r2SCAN+rVV10 run on amorphous-phase SrTiO3, reaction Sr-O + H2 → Sr-H + H-O of one molecule with one Sr-O bond, one typical bond of length 2.59 Å, attacked Sr linked to 7 O, leaving O linked to 1 Ti and 3 Sr making 89°, 97° and 110° with the bond, molecule in place, unreacted (remark: a learned potential made the glass; other bonds change too) finished: interatomic distance from the attacked Sr center to the leaving-group O = 2.74 Å, Sr–H distance (attacked atom to the molecule's attacking atom) = 2.51 Å, distance between the molecule's attacking and transferred hydrogen atoms = 0.76 Å, distance between the leaving-group oxygen and the transferring hydrogen = 2.29 Å